{"compound": "CdZn3P8", "space_group": "C2", "method": "HSE06", "theoretical least direct gap [eV]": 2.23, "theoretical band gap with spin-orbit coupling [eV]": 1.98}
{"compound": "MgHfO3", "space_group": "R-3", "system": "(0001) surface", "method": "the study of adsorption in HSE06 (starting from r2SCAN's structures)", "adsorption energy of F by HSE06 [eV]": 2.14}